Simulation summary

compound; space group; method; softest optical mode frequency at q = 0 (negative if unstable) [cm-1]
Sn2PdAu4Ag; Pmm2, No. 25; PET-MAD-S 1.6 (machine-learned potential); 40.57